Computed values

Compound  Space group  System  Method  Remark  Result
WSi2  I4/mmm  randomly placed B atoms on Si sites, 5.8 per 100 lattice sites, or 9% of the Si sites  PBEsol  -  typical B–B nearest-neighbor distance 2.98 Å; typical separation of B from its nearest W neighbour 2.46 Å; typical separation of B from its nearest Si neighbour 2.45 Å; typical W–W nearest-neighbor distance 3.14 Å; typical separation of W from its nearest Si neighbour 2.56 Å; typical Si–Si nearest-neighbor distance 2.58 Å
Mo1 Si2  I4/mmm, tetragonal  randomly distributed B_Si substitutional defects, concentration 5% on the silicon sublattice, 3.2 per 100 sites overall  PBEsol  -  typical B–B nearest-neighbor distance 5.10 Å; typical separation of B from its nearest Mo neighbour 2.49 Å; typical separation of B from its nearest Si neighbour 2.41 Å; typical Mo–Mo nearest-neighbor distance 3.16 Å; typical separation of Mo from its nearest Si neighbour 2.58 Å; typical Si–Si nearest-neighbor distance 2.59 Å
Ru65B35 in the amorphous state  -  prepared by the melt-quenching technique  PBEsol  a learned potential made the glass  typical nearest-neighbour B–B separation 1.92 Å; typical separation between each B atom and its closest Ru atom 2.11 Å; typical nearest-neighbour Ru–Ru separation 2.59 Å